Simulation summary

With r2SCAN meta-GGA, we obtain for a Mo-for-Hf substitution (13-fold site) in hexagonal Hf6CoGa2 [P-62m, No. 189] (16.7% Mo doping) a lattice constant a of 7.524 angstrom, a lattice parameter c of 3.344 angstrom, an average bond length at the dopant site (13 nearest neighbors) of 3.017 angstrom and a volumetric strain based on volume per atom of -4.560 %.

Calculations on Si substituting for Ga in V4NiGaC2 [P-6m2] (1 in 4) with r2SCAN meta-GGA yield a lattice constant a of 2.884 angstrom, a lattice parameter c of 12.45 angstrom, an average bond length at the dopant site (12 nearest neighbors) of 2.761 angstrom and a volumetric strain based on volume per atom of -0.644 %.

Calculations on monoclinic Al3B2As5 [Cm, No. 8] with r2SCAN meta-GGA yield a lattice constant a of 6.591 angstrom, a unit-cell edge length b of 18.71 angstrom and a lattice parameter c of 3.726 angstrom.

Calculations on an As-for-Ga substitution in GaP (1 out of 16) with r2SCAN meta-GGA yield a lattice constant a of 5.478 angstrom, an average bond length at the dopant site (4 nearest neighbors) of 2.516 angstrom and a volumetric strain based on volume per atom of 1.451 %.

Calculations on a thin (010)-oriented layer of La2SnSe (around 12 Å in thickness, indices relative to the ordered structure's axes) with DFT (PBEsol) yield a lattice constant a of 4.378 angstrom, a unit-cell edge length b of 4.453 angstrom, a mean NN distance of 3.064 angstrom and a z_max − z_min of the atomic positions of 9.335 angstrom.

With HSE06 hybrid DFT, we obtain for monoclinic Sc2GaAlN4 [C2/m, No. 12] a lattice constant a of 10.00 angstrom, a unit-cell edge length b of 3.068 angstrom, a lattice parameter c of 5.314 angstrom, a crystallographic density D_x of 5.023 g/cm^3, a mean NN distance of 2.122 angstrom and a conventional unit-cell parameter β of 100.3 °.

Calculations on a Mn-for-Co substitution in full-Heusler Co2FeSi (1 out of 16) with r2SCAN meta-GGA yield a lattice constant a of 5.593 angstrom, an average bond length at the dopant site (8 nearest neighbors) of 2.410 angstrom and a volumetric strain based on volume per atom of -0.352 %.

Calculations on a La-for-Ti substitution in B2 TiRu (12.5% La doping) with r2SCAN meta-GGA yield a lattice constant a of 3.126 angstrom, an average bond length at the dopant site (8 nearest neighbors) of 2.798 angstrom and a volumetric strain based on volume per atom of 5.964 %.